Relaxed structures from a DFT study of interstitial C near the interface of SiO2 on 4H-SiC(1-100)

They can include metastable forms and reference structures, such as a clean host or a free molecule. Learned potentials proposed many of the starting structures, and made any amorphous part.

A periodic cell (C81H4O69Si112, charge +2), relaxed in r2SCAN:
266
Lattice="12.3112 0 0 0 10.0772 0 -0.1149 0.7693 25.09" pbc="T T T"
Si 4.538 5.287 0.146
C 4.616 7.199 0.137
Si 7.631 5.177 0.16
C 7.771 7.081 0.186
C 1.506 7.191 0.218
H 3.061 10.037 0.152
Si 10.766 5.154 0.322
Si 1.497 5.303 0.287
C 10.755 7.046 0.353
C 6.085 4.587 1.038
Si 6.17 7.779 1.024
Si 0.009 2.668 1.125
Si 6.102 2.704 1.109
Si 3.043 2.796 1.099
C 9.165 4.553 1.111
Si 3.069 7.771 1.102
C 12.268 9.649 1.149
C 6.177 9.662 1.136
Si 9.198 2.711 1.195
C 0.005 4.551 1.158
C 3.049 4.687 1.17
Si 9.225 7.766 1.169
Si 12.299 7.769 1.151
C 3.063 9.64 1.177
C 9.209 9.665 1.15
Si 1.522 0.208 2.008
Si 4.607 0.214 1.997
Si 7.67 0.198 2.04
Si 10.763 0.201 2.015
C 1.543 2.1 2.015
C 4.565 2.111 1.992
C 7.644 2.092 2.044
C 10.763 2.094 2.046
Si 6.108 5.23 2.846
C 6.155 7.131 2.839
Si -0.008 5.218 2.921
Si 9.189 5.22 2.886
Si 3.056 5.262 2.925
C 9.214 7.117 2.933
C 12.295 7.118 2.929
C 3.062 7.15 2.903
Si 1.533 2.722 3.793
Si 4.576 2.72 3.778
Si 7.636 2.732 3.785
Si 10.78 2.741 3.793
C 1.522 4.61 3.83
C 4.593 4.609 3.794
C 7.646 4.601 3.774
C 10.742 4.614 3.798
Si 7.671 7.729 3.783
Si 10.751 7.73 3.808
Si 1.524 7.759 3.805
Si 4.607 7.759 3.766
C 1.524 9.648 3.799
C 4.613 9.649 3.791
C 7.691 9.634 3.841
C 10.793 9.628 3.788
Si 9.263 0.312 4.457
Si 0.013 0.209 4.691
Si 3.065 0.196 4.681
Si 6.126 0.205 4.692
C -0.018 2.102 4.703
C 3.055 2.091 4.694
C 6.123 2.091 4.684
C 9.211 2.147 4.673
Si 1.516 5.24 5.6
Si 4.58 5.225 5.57
Si 7.626 5.173 5.557
Si 10.754 5.209 5.578
C 1.504 7.132 5.596
C 4.583 7.12 5.561
C 7.612 7.061 5.557
C 10.731 7.121 5.609
C 9.666 9.996 6.257
Si 0.004 2.744 6.471
Si 3.049 2.717 6.466
Si 6.109 2.703 6.454
Si 9.216 2.701 6.49
C 3.051 4.603 6.493
C 6.109 4.58 6.469
C 9.199 4.594 6.484
C 12.279 4.618 6.494
Si 9.143 7.412 6.515
Si -0.026 7.739 6.51
Si 3.051 7.739 6.48
Si 6.096 7.721 6.475
C 0.036 9.636 6.48
C 3.049 9.629 6.466
C 6.066 9.621 6.469
C 8.772 9.241 6.735
C 4.585 2.077 7.336
C 1.509 2.088 7.363
C 7.661 2.058 7.362
C 10.79 2.159 7.421
Si 1.557 10.273 7.386
Si 4.543 10.265 7.371
Si 11.015 0.325 7.495
Si 7.417 10.294 7.519
Si 6.112 5.214 8.244
C 6.136 7.112 8.247
Si 3.051 5.225 8.287
Si 9.205 5.176 8.307
Si 12.268 5.231 8.292
C 3.056 7.121 8.269
C 9.2 7.069 8.323
C 12.272 7.125 8.29
Si 1.492 2.706 9.146
Si 4.586 2.708 9.1
C 7.642 4.581 9.115
C 4.585 9.616 9.136
Si 7.656 2.704 9.157
Si 10.764 2.739 9.237
C 1.488 4.594 9.158
C 4.602 4.594 9.176
C 10.736 4.612 9.234
Si 1.516 7.746 9.169
Si 4.609 7.728 9.16
Si 7.649 7.722 9.192
Si 10.74 7.741 9.198
C 1.502 9.636 9.163
C 7.65 9.62 9.213
C 10.756 9.647 9.17
C 3.05 2.05 9.932
C 6.101 2.066 9.981
C 9.198 2.087 10.035
Si 3.054 10.232 10.041
C -0.01 2.101 10.129
Si -0.008 10.277 10.125
Si 6.086 10.265 10.064
Si 9.215 10.289 10.073
Si 1.482 5.239 10.938
Si 7.636 5.227 10.877
C 1.514 7.131 10.94
C 4.658 7.114 10.941
Si 4.64 5.219 11.003
C 7.669 7.126 10.96
C 10.708 7.162 11.001
Si 10.719 5.267 11.051
Si 3.033 2.703 11.64
Si 6.058 2.677 11.748
Si 9.208 2.688 11.827
C 3.029 4.591 11.76
C 9.118 4.564 11.794
Si 3.104 7.7 11.796
Si -0.03 7.768 11.83
C 3.067 9.571 11.815
C 6.122 9.668 11.807
C 9.217 9.696 11.847
C 6.198 4.548 11.879
C -0.046 4.656 11.943
Si 6.161 7.793 11.866
Si 9.169 7.819 11.897
C -0.023 9.63 11.898
Si -0.015 2.762 11.962
C 4.508 2.088 12.614
C 1.608 2.053 12.674
C 7.6 2.113 12.651
C 10.733 2.089 12.738
Si 1.564 10.225 12.722
Si 4.575 10.276 12.699
Si 7.644 10.325 12.705
Si 10.758 10.292 12.82
O 8.691 4.945 13.161
O 3.281 6.929 13.242
O 12.233 7.108 13.324
Si 2.988 5.339 13.478
O 6.379 7.48 13.483
O 8.968 7.557 13.518
Si 7.15 4.449 13.561
Si 0.075 5.511 13.644
H 10.663 2.477 13.765
O 7.303 2.832 13.9
O 2.119 2.531 13.967
H 4.603 9.814 14.1
Si 3.763 2.777 14.159
O 1.559 5.252 14.211
O 1.715 9.711 14.24
O 7.612 9.706 14.209
O 4.011 4.404 14.333
Si 7.652 8.075 14.368
O 10.816 9.812 14.374
O 11.361 5.081 14.801
O 6.659 5.121 14.901
O 4.205 2.069 15.509
O 2.787 7.736 15.748
Si 1.75 8.99 15.693
Si 11.179 9.397 15.913
O 7.643 7.791 15.952
O 0.225 8.503 15.966
O 11.002 3.087 16.449
Si 11.31 4.675 16.375
Si 6.098 5.164 16.423
O 5.064 6.411 16.454
O 9.942 8.658 16.601
O 11.508 0.608 16.805
Si 3.98 7.527 16.845
O 2.265 10.093 16.77
Si 4.186 2.836 16.944
O 5.476 3.78 16.977
O 2.941 3.861 17.074
O 0.43 4.931 17.125
O 10.092 5.45 17.076
O 4.612 9.029 17.107
O 7.394 5.28 17.328
Si 8.5 8.342 17.262
Si 11.687 2.032 17.471
O 0.926 2.424 17.701
Si 3.573 10.147 17.745
Si 1.519 3.929 17.823
O 4.15 1.573 17.96
Si 8.793 5.534 18.041
O 7.764 9.636 17.956
O 3.246 7.095 18.227
O 8.683 7.145 18.372
O 11.025 2.147 18.932
O 8.913 4.363 19.173
O 3.173 9.583 19.212
O 1.797 4.339 19.358
Si 8.018 10.207 19.489
Si 3.328 8.003 19.569
O 9.594 9.789 19.597
O 7.893 1.785 19.78
O 4.811 7.766 20.158
Si 8.57 3.237 20.323
O 11.687 8.142 20.335
Si 11.284 2.151 20.532
O 2.083 7.583 20.485
O 7.018 9.315 20.465
Si 10.675 9.37 20.718
Si 1.2 4.331 20.857
O 0.208 3.066 21.018
Si 6.12 8.063 21.05
O 11.546 10.705 21.034
O 9.909 2.77 21.117
O 0.376 5.72 21.067
Si 0.6 7.326 21.06
O 6.95 6.673 21.222
O 7.79 4.167 21.445
O 2.444 4.141 21.921
O 9.673 8.986 21.927
Si 7.806 5.641 22.142
O 9.245 6.423 22.359
O 5.523 8.336 22.529
O 0.605 7.89 22.57
Si 9.378 7.9 23.045
O 2.947 8.951 23.088
Si 2.753 4.506 23.459
Si 1.415 8.791 23.607
Si 4.485 8.927 23.582
O 4.102 5.421 23.736
O 7.306 5.473 23.7
O 0.796 10.315 23.652
O 4.961 10.499 23.725
O 7.651 0.912 23.833
O 10.511 0.886 23.864
O 1.469 5.418 23.89
O 8.008 8.264 23.896
H 10.71 5.493 24.008
O 10.653 8.145 24.032
Si 6.173 1.127 24.518
Si 12.009 1.053 24.513
Si 9.081 1.219 24.555
O 2.873 3.266 24.552
O -0.072 2.671 24.742
O 5.962 2.735 24.727
O 9.09 2.838 24.791

A periodic cell (C81H4O69Si112, charge +2), relaxed in r2SCAN:
266
Lattice="12.3112 0 0 0 10.0772 0 -0.1149 0.7693 25.09" pbc="T T T"
Si 7.622 5.147 0.139
Si 4.518 5.262 0.131
C 4.582 7.176 0.102
C 7.758 7.058 0.156
C 1.487 7.173 0.22
H 3.029 10.023 0.158
Si 10.762 5.121 0.311
Si 1.48 5.283 0.291
C 10.755 7.014 0.335
C 6.072 4.556 1.012
Si 6.136 7.761 0.951
Si 12.299 2.644 1.144
Si 6.087 2.674 1.096
Si 3.023 2.777 1.103
C 9.157 4.522 1.088
Si 9.226 7.748 1.125
Si 3.05 7.755 1.098
C 6.158 9.639 1.123
Si 9.191 2.678 1.189
C 12.302 4.529 1.166
C 3.036 4.67 1.171
Si 12.284 7.753 1.161
C 3.039 9.623 1.182
C 9.197 9.637 1.15
C 12.234 9.631 1.179
Si 1.497 0.192 2.026
Si 4.589 0.198 1.993
Si 7.662 0.175 2.031
C 7.632 2.049 2.02
C 1.528 2.083 2.026
C 4.553 2.095 1.991
Si 10.727 0.18 2.073
C 10.741 2.075 2.062
Si 6.095 5.176 2.813
C 6.102 7.091 2.753
Si 3.041 5.248 2.927
Si 9.192 5.169 2.864
Si 12.286 5.198 2.932
C 3.051 7.136 2.907
C 9.227 7.08 2.9
C 12.279 7.101 2.939
Si 7.635 7.77 3.501
C 7.644 4.496 3.709
Si 7.651 2.63 3.773
Si 1.514 2.709 3.805
Si 4.568 2.704 3.782
Si 10.745 2.699 3.822
C 1.512 4.6 3.836
C 4.588 4.603 3.794
C 10.725 4.595 3.81
Si 10.75 7.74 3.828
Si 1.512 7.753 3.81
Si 4.594 7.758 3.754
C 1.5 9.638 3.816
C 4.592 9.637 3.789
C 7.665 9.6 3.828
C 10.739 9.619 3.844
Si 3.043 0.191 4.692
Si 6.107 0.179 4.689
Si 9.22 0.174 4.723
Si 12.287 0.193 4.719
C 3.046 2.087 4.698
C 6.114 2.065 4.682
C 9.197 2.066 4.709
C 12.281 2.09 4.711
C 7.569 6.804 5.116
Si 7.643 4.944 5.497
Si 1.506 5.235 5.608
Si 4.585 5.227 5.572
Si 10.738 5.234 5.591
C 1.518 7.131 5.601
C 4.616 7.139 5.573
C 10.744 7.14 5.627
C 7.731 7.518 6.141
Si -0.024 2.73 6.484
Si 3.036 2.723 6.47
Si 6.113 2.678 6.464
Si 9.219 2.691 6.496
C 3.054 4.614 6.492
C 6.112 4.58 6.459
C 9.196 4.603 6.471
C 12.267 4.619 6.497
Si 0.002 7.762 6.519
Si 3.041 7.759 6.493
C -0.02 9.65 6.504
C 3.048 9.646 6.482
C 6.117 9.699 6.5
C 9.255 9.72 6.536
Si 5.931 7.877 6.657
Si 9.448 7.9 6.71
C 4.577 2.104 7.342
Si 4.553 0.228 7.39
Si 10.802 0.251 7.436
C 1.5 2.101 7.367
C 7.665 2.102 7.367
C 10.766 2.129 7.413
Si 1.513 10.285 7.392
Si 7.681 10.302 7.411
Si 3.054 5.235 8.292
Si 6.122 5.221 8.251
Si 9.215 5.234 8.284
Si 12.269 5.242 8.295
C -0.026 7.138 8.303
C 3.066 7.134 8.278
C 6.133 7.121 8.312
C 9.251 7.134 8.363
Si 1.492 2.717 9.148
Si 4.591 2.724 9.108
Si 7.668 2.727 9.149
C 7.66 4.619 9.109
C 4.595 9.634 9.142
Si 10.762 2.739 9.217
C 1.494 4.607 9.16
C 4.609 4.61 9.175
C 10.733 4.625 9.221
Si 1.522 7.764 9.181
Si 4.591 7.751 9.206
Si 7.685 7.774 9.215
C 1.508 9.651 9.17
C 7.685 9.651 9.163
C 10.771 9.662 9.2
Si 10.782 7.772 9.265
C 3.054 2.066 9.933
C 6.113 2.089 9.974
C 9.202 2.1 10.037
Si 3.058 10.249 10.044
Si 6.129 10.284 10.026
C -0.008 2.12 10.129
Si -0.009 10.296 10.121
Si 9.227 10.295 10.081
Si 1.489 5.252 10.941
Si 7.649 5.251 10.875
Si 4.65 5.232 11.01
Si 10.728 5.274 11.05
C 1.525 7.145 10.951
C 4.663 7.128 10.964
C 7.686 7.15 10.971
C 10.728 7.169 11.044
Si 3.04 2.717 11.641
Si 6.07 2.691 11.742
Si 9.216 2.701 11.823
C 3.038 4.604 11.762
C 9.126 4.578 11.792
Si 3.107 7.716 11.815
C 3.077 9.586 11.818
C 6.142 9.691 11.783
C 6.21 4.565 11.873
C -0.037 4.668 11.945
Si -0.011 7.786 11.856
Si 6.175 7.82 11.869
Si 9.183 7.837 11.919
C -0.011 9.647 11.906
C 9.226 9.711 11.86
Si -0.008 2.775 11.96
C 4.52 2.104 12.609
C 1.618 2.067 12.675
C 7.609 2.13 12.65
C 10.74 2.105 12.74
Si 1.573 10.242 12.726
Si 4.595 10.293 12.684
Si 7.653 10.342 12.706
Si 10.768 10.309 12.824
O 8.698 4.964 13.158
O 3.282 6.936 13.255
O -0.043 7.122 13.348
Si 2.996 5.343 13.483
O 6.38 7.505 13.485
O 8.972 7.574 13.538
Si 7.158 4.465 13.555
Si 0.087 5.519 13.648
H 10.669 2.497 13.766
O 7.311 2.849 13.899
O 2.132 2.54 13.969
H 4.634 9.829 14.084
Si 3.777 2.783 14.157
O 1.568 5.244 14.216
O 1.725 9.726 14.245
O 7.607 9.727 14.212
O 4.022 4.411 14.336
Si 7.65 8.097 14.374
O 10.82 9.823 14.378
O 11.367 5.091 14.802
O 6.652 5.137 14.89
O 4.221 2.072 15.506
O 2.792 7.745 15.746
Si 1.756 8.999 15.693
Si 11.181 9.401 15.914
O 7.637 7.802 15.955
O 0.231 8.513 15.969
O 11.006 3.095 16.447
Si 11.321 4.682 16.374
Si 6.105 5.168 16.416
O 5.07 6.415 16.464
O 9.944 8.658 16.603
O 11.503 0.611 16.809
Si 3.982 7.53 16.844
O 2.271 10.099 16.775
Si 4.199 2.836 16.942
O 5.485 3.786 16.978
O 2.949 3.855 17.073
O 0.444 4.932 17.121
O 10.113 5.46 17.09
O 4.616 9.03 17.112
O 7.414 5.276 17.303
Si 8.502 8.343 17.261
Si 11.686 2.036 17.468
O 0.926 2.424 17.702
Si 3.58 10.15 17.748
Si 1.526 3.926 17.819
O 4.163 1.574 17.959
Si 8.801 5.535 18.035
O 7.762 9.635 17.955
O 3.235 7.098 18.22
O 8.68 7.144 18.372
O 11.018 2.15 18.928
O 8.912 4.362 19.168
O 3.178 9.586 19.216
O 1.804 4.332 19.356
Si 8.017 10.204 19.485
Si 3.329 8.003 19.563
O 9.594 9.789 19.593
O 7.888 1.78 19.77
O 4.819 7.759 20.137
Si 8.566 3.23 20.31
O 11.7 8.143 20.313
Si 11.277 2.148 20.527
O 2.093 7.581 20.491
O 7.02 9.312 20.466
Si 10.682 9.364 20.703
Si 1.195 4.324 20.848
O 0.197 3.066 21.012
Si 0.604 7.324 21.048
Si 6.12 8.057 21.037
O 11.545 10.703 21.029
O 9.899 2.762 21.113
O 0.377 5.718 21.055
O 6.952 6.67 21.214
O 7.774 4.152 21.429
O 2.43 4.123 21.921
O 9.687 8.958 21.911
Si 7.802 5.625 22.124
O 9.249 6.391 22.344
O 5.505 8.321 22.514
O 0.588 7.88 22.562
Si 9.39 7.869 23.022
O 2.918 8.948 23.072
Si 2.731 4.483 23.458
Si 1.391 8.778 23.608
Si 4.455 8.914 23.554
O 4.085 5.392 23.728
O 7.298 5.452 23.68
O 0.775 10.299 23.676
O 4.944 10.48 23.709
O 7.639 0.884 23.834
O 10.498 0.851 23.868
O 1.452 5.401 23.893
O 8.018 8.236 23.873
H 10.719 5.462 23.997
O 10.661 8.113 24.018
Si 11.985 1.031 24.539
Si 6.156 1.106 24.505
Si 9.069 1.192 24.555
O 2.85 3.246 24.556
O 5.943 2.713 24.712
O -0.098 2.649 24.759
O 9.085 2.811 24.783

A periodic cell (C81H4O69Si112, charge +2), relaxed in r2SCAN:
266
Lattice="12.3112 0 0 0 10.0772 0 -0.1149 0.7693 25.09" pbc="T T T"
Si 4.545 5.313 0.143
C 4.627 7.227 0.136
Si 7.642 5.206 0.162
C 7.784 7.11 0.182
C 1.515 7.213 0.212
H 3.066 10.061 0.161
Si 10.774 5.181 0.322
Si 1.498 5.324 0.28
C 10.77 7.073 0.337
C 6.092 4.62 1.042
Si 6.184 7.814 1.015
Si 0.01 2.688 1.135
Si 6.116 2.736 1.11
Si 3.045 2.811 1.093
C 9.174 4.589 1.116
Si -0.002 7.796 1.147
Si 3.075 7.793 1.096
Si 9.247 7.808 1.145
C 6.2 9.698 1.132
C 9.228 9.704 1.136
Si 9.216 2.748 1.198
C 0.01 4.572 1.157
C 3.051 4.705 1.16
C 3.07 9.658 1.185
C 12.264 9.675 1.166
Si 1.523 0.224 2.018
Si 4.622 0.229 1.988
Si 7.708 0.261 2.023
C 1.551 2.116 2.018
C 4.575 2.122 1.981
C 7.658 2.154 2.05
Si 10.757 0.229 2.06
C 10.767 2.123 2.056
Si 6.123 5.26 2.846
Si -0.011 5.235 2.922
Si 3.045 5.278 2.909
Si 9.21 5.264 2.887
C -0.003 7.135 2.918
C 3.073 7.168 2.897
C 6.175 7.161 2.85
C 9.249 7.158 2.909
Si 7.722 7.847 3.686
Si 1.53 2.727 3.797
Si 4.574 2.718 3.757
Si 10.771 2.745 3.813
Si 7.686 2.772 3.809
C 1.524 4.62 3.83
C 4.589 4.596 3.756
C 10.742 4.635 3.805
C 7.657 4.678 3.805
Si 1.527 7.77 3.805
Si 4.615 7.774 3.758
Si 10.782 7.777 3.806
C 1.528 9.656 3.808
C 4.641 9.667 3.807
C 7.726 9.71 3.78
C 10.771 9.662 3.829
Si 6.194 0.275 4.61
Si 0.001 0.212 4.709
Si 3.072 0.193 4.682
Si 9.256 0.244 4.702
C -0.011 2.11 4.703
C 3.063 2.087 4.689
C 9.222 2.137 4.707
C 6.136 2.158 4.679
Si 4.442 5.132 5.505
C 4.406 7 5.515
C 7.72 7.394 5.545
Si 1.48 5.226 5.608
Si 7.67 5.31 5.572
Si 10.746 5.26 5.581
C 1.478 7.124 5.599
C 10.763 7.148 5.587
C 6.686 8.255 6.151
C 6.311 9.633 6.372
Si -0.023 2.721 6.48
Si 3.037 2.662 6.473
Si 6.128 2.724 6.462
Si 9.228 2.757 6.478
C 3.009 4.543 6.51
C 12.255 4.608 6.498
C 9.188 4.664 6.474
C 6.07 4.758 6.495
Si 2.983 7.731 6.496
Si -0.029 7.761 6.506
Si 9.315 7.84 6.504
C -0.002 9.648 6.49
C 3.078 9.612 6.465
C 9.283 9.704 6.49
Si 5.752 6.915 6.698
C 4.618 2.045 7.318
Si 4.639 10.191 7.336
Si 10.802 0.233 7.404
Si 7.778 0.259 7.374
C 1.5 2.065 7.365
C 7.678 2.141 7.354
C 10.759 2.128 7.398
Si 1.527 10.255 7.385
C 9.199 7.142 8.249
Si 3.03 5.188 8.303
Si 9.211 5.247 8.275
Si 12.254 5.227 8.291
C 3.046 7.092 8.282
C 12.262 7.12 8.287
Si 6.105 5.114 8.413
C 6.087 6.976 8.451
Si 4.583 2.646 9.106
Si 1.483 2.682 9.144
C 7.684 4.566 9.136
C 4.614 9.583 9.117
C 7.681 9.636 9.117
Si 7.681 2.692 9.161
Si 10.756 2.722 9.203
C 4.563 4.525 9.213
C 1.474 4.574 9.163
C 10.718 4.614 9.218
Si 1.494 7.73 9.177
Si 4.565 7.705 9.232
Si 7.678 7.747 9.174
Si 10.732 7.756 9.199
C 1.506 9.614 9.158
C 10.765 9.645 9.172
C 3.045 2.015 9.928
C 6.116 2.052 9.972
C 9.207 2.068 10.035
Si 3.058 10.203 10.023
Si 6.137 10.248 10.008
C -0.017 2.093 10.119
Si -0.019 10.266 10.103
Si 9.23 10.267 10.063
Si 1.469 5.222 10.944
Si 7.649 5.231 10.891
C 1.506 7.113 10.946
C 7.68 7.131 10.948
Si 4.623 5.193 11.043
Si 10.714 5.256 11.04
C 4.634 7.09 10.99
C 10.703 7.149 10.998
Si 3.029 2.679 11.636
Si 6.064 2.661 11.74
Si 9.212 2.675 11.821
C 3.011 4.568 11.774
C 9.121 4.553 11.8
Si 3.082 7.683 11.826
Si -0.039 7.757 11.829
C 3.072 9.553 11.804
C 6.138 9.659 11.766
C 9.22 9.686 11.843
C 6.202 4.536 11.879
C 12.254 4.641 11.941
Si 6.166 7.789 11.86
Si 9.174 7.814 11.899
C -0.022 9.618 11.89
Si -0.019 2.747 11.951
C 4.512 2.074 12.605
C 7.604 2.101 12.645
C 1.606 2.033 12.667
C 10.733 2.078 12.734
Si 1.563 10.208 12.711
Si 4.59 10.261 12.669
Si 7.648 10.314 12.69
Si 10.762 10.283 12.814
O 8.694 4.931 13.169
O 3.236 6.906 13.27
O 12.227 7.093 13.323
Si 2.96 5.312 13.496
O 6.382 7.475 13.475
O 8.969 7.549 13.52
Si 7.154 4.43 13.564
Si 0.054 5.496 13.642
H 10.666 2.467 13.761
O 7.305 2.813 13.898
O 2.121 2.505 13.962
H 4.635 9.793 14.068
Si 3.765 2.756 14.154
O 1.53 5.213 14.224
O 1.726 9.687 14.227
O 7.605 9.702 14.197
O 3.998 4.386 14.338
Si 7.652 8.073 14.364
O 10.816 9.809 14.371
O 11.335 5.079 14.801
O 6.644 5.107 14.893
O 4.213 2.058 15.507
Si 1.751 8.983 15.688
O 2.781 7.725 15.759
O 7.639 7.795 15.949
Si 11.177 9.398 15.912
O 0.224 8.506 15.965
O 10.996 3.088 16.45
Si 11.306 4.676 16.375
Si 6.099 5.156 16.42
O 5.067 6.406 16.455
O 9.94 8.657 16.6
O 11.501 0.609 16.807
Si 3.982 7.519 16.847
O 2.268 10.094 16.757
Si 4.188 2.829 16.94
O 5.477 3.775 16.981
O 2.941 3.853 17.07
O 0.433 4.928 17.114
O 10.103 5.456 17.093
O 4.612 9.023 17.102
O 7.406 5.272 17.309
Si 8.496 8.346 17.259
Si 11.683 2.033 17.471
O 0.924 2.423 17.698
Si 3.573 10.143 17.737
Si 1.519 3.928 17.817
O 4.152 1.568 17.956
Si 8.792 5.538 18.041
O 7.766 9.643 17.954
O 3.257 7.086 18.234
O 8.67 7.148 18.37
O 11.026 2.161 18.934
O 8.905 4.374 19.18
O 3.169 9.582 19.203
O 1.794 4.346 19.352
Si 8.027 10.216 19.486
Si 3.336 8.005 19.569
O 9.604 9.8 19.587
O 7.899 1.793 19.783
O 4.822 7.781 20.155
Si 8.572 3.245 20.329
O 11.699 8.155 20.331
Si 11.289 2.165 20.533
O 2.097 7.586 20.491
O 7.03 9.324 20.466
Si 10.685 9.383 20.709
Si 1.204 4.345 20.853
O 0.211 3.081 21.021
Si 6.129 8.076 21.049
O 11.555 10.718 21.029
O 9.913 2.781 21.121
O 0.381 5.735 21.068
Si 0.61 7.341 21.06
O 6.952 6.683 21.227
O 7.795 4.176 21.456
O 2.451 4.16 21.917
O 9.678 9 21.914
Si 7.812 5.654 22.146
O 9.25 6.438 22.358
O 5.529 8.356 22.527
O 0.617 7.916 22.566
Si 9.386 7.918 23.036
O 2.957 8.983 23.089
Si 2.759 4.527 23.454
Si 1.423 8.818 23.605
Si 4.495 8.958 23.577
O 4.108 5.443 23.736
O 7.313 5.495 23.706
O 0.804 10.339 23.666
O 4.979 10.527 23.719
O 7.669 0.948 23.828
O 10.527 0.918 23.854
O 1.473 5.439 23.884
O 8.017 8.289 23.89
H 10.709 5.511 24.01
O 10.668 8.165 24.016
Si 12.015 1.077 24.527
Si 6.19 1.159 24.512
Si 9.101 1.258 24.549
O 2.88 3.285 24.546
O 5.98 2.768 24.728
O -0.066 2.695 24.751
O 9.104 2.877 24.792
